compound, case, theory, remark, result
CNH2 adsorbed on Al/Cu-terminated θ-CuAl2(101), -, rev-vdW-DF2, this method missed its lab check, "formation energy E_f with respect to gaseous CH4, NH3 and H2 2.02 eV"
adsorbed Al(acac)(CH3) on ruthenium (10-11), acac: acetylacetonate, optB88-vdW//rev-vdW-DF2, the same calculation in rev-vdW-DF2 missed its lab check, "ΔE_form (ref. Al(s), CH4(g), H2O(g), H2(g)) 0.92 eV"